First-principles data

At the r2SCAN level, ZnTiHfC in R3m shows a lightness in the CIE L*a*b* color space of 70, an a* of 9, a CIELAB b* of -5 and a CIELAB chroma C* of 10.

According to r2SCAN, Al<sub>4</sub>AuCa in Cmcm has a lightness in the CIE L*a*b* color space of 83, an a* of 1, a CIELAB b* of -2 and a CIELAB chroma C* of 2.

At the r2SCAN level, Zn<sub>2</sub>Mg<sub>5</sub>La in Immm shows a lightness in the CIE L*a*b* color space of 86, an a* of 0.00, a CIELAB b* of 5 and a CIELAB chroma C* of 5.

At the r2SCAN level, Al<sub>3</sub>Mg<sub>7</sub> in C2/m shows a lightness in the CIE L*a*b* color space of 94, an a* of 0.00, a CIELAB b* of -1 and a CIELAB chroma C* of 1.

At the r2SCAN level, TiPH in P-6m2 shows a lightness in the CIE L*a*b* color space of 79, an a* of -2, a CIELAB b* of 9 and a CIELAB chroma C* of 9.

At the r2SCAN level, Al<sub>5</sub>Cu<sub>2</sub>Ba in Immm shows a lightness in the CIE L*a*b* color space of 83, an a* of -1, a CIELAB b* of -1 and a CIELAB chroma C* of 1.

According to r2SCAN, Ba2AgIn3Ge4 in P-4m2 has a lightness in the CIE L*a*b* color space of 78, an a* of 0.00, a CIELAB b* of 0.00 and a CIELAB chroma C* of 0.00.

At the r2SCAN level, Y2Ag2Zn3 in C2/m shows a lightness in the CIE L*a*b* color space of 82, an a* of 0.00, a CIELAB b* of 11 and a CIELAB chroma C* of 11.

According to r2SCAN, ZnMgCa in P2<sub>1</sub>/c has a lightness in the CIE L*a*b* color space of 90, an a* of -1, a CIELAB b* of 6 and a CIELAB chroma C* of 6.

According to r2SCAN, Ti8C4Bi in C2/m has a lightness in the CIE L*a*b* color space of 71, an a* of 5, a CIELAB b* of 0.00 and a CIELAB chroma C* of 5.

According to r2SCAN, Au<sub>3</sub>NaGe in Pa-3 has a lightness in the CIE L*a*b* color space of 82, an a* of 0.00, a CIELAB b* of 0.00 and a CIELAB chroma C* of 0.00.

At the r2SCAN level, ZnPt<sub>15</sub>Mg<sub>4</sub> in P4/mmm shows a lightness in the CIE L*a*b* color space of 85, an a* of -4, a CIELAB b* of 0.00 and a CIELAB chroma C* of 4.

According to r2SCAN, W<sub>5</sub>Nb<sub>3</sub> in Im-3m has a lightness in the CIE L*a*b* color space of 79, an a* of 2, a CIELAB b* of 2 and a CIELAB chroma C* of 3.

According to r2SCAN, ZnNi<sub>3</sub> in Pmmn has a lightness in the CIE L*a*b* color space of 85, an a* of 0.00, a CIELAB b* of 5 and a CIELAB chroma C* of 5.

At the r2SCAN level, Ca2Ru2C3 in P21/c shows a lightness in the CIE L*a*b* color space of 73, an a* of 2, a CIELAB b* of 1 and a CIELAB chroma C* of 3.

According to r2SCAN, Al<sub>2</sub>Ni<sub>5</sub>Sc in I4/mmm has a lightness in the CIE L*a*b* color space of 81, an a* of -2, a CIELAB b* of 5 and a CIELAB chroma C* of 5.